First-principles data

B4NbNi2RuTa2 [Pmm2] was studied in GGA-PBEsol, where its magnetic moment per atom equals 0.00 μB per atom.
AgB2KLaNaO6 [P21/c] was studied in HSE06 hybrid DFT, where its magnetic moment per atom equals 0.00 μB per atom.